First-principles data

formula; case; method; remark; surface deformation energy [eV]; adsorbate contribution to the deformation energy [eV]; adsorbate-surface interaction energy E_int at the adsorbed geometry [eV]; Ec^nl contribution to E_ads [eV]; adsorption ΔZPE [eV]; harmonic wavenumber of the highest-frequency adsorbate mode [cm^-1]
adsorbed SiHCl3 on β-Si3N4(0001) with surface densities of 6.0 nm⁻² OH and 6.0 nm⁻² NH; intact molecule, surface coverage 0.67 nm^-2; r2SCAN+rVV10; the surface is metastable, as it has a lower form; 0.01; 0.01; -0.49; -0.33; 0.03; 2297
HBr on Cl-terminated Si(111), all top-layer Si dangling bonds capped by Cl; intact molecule, surface coverage 0.87 nm^-2; r2SCAN+rVV10; -; 0.00; 0.00; -0.16; -0.09; 0.02; 2598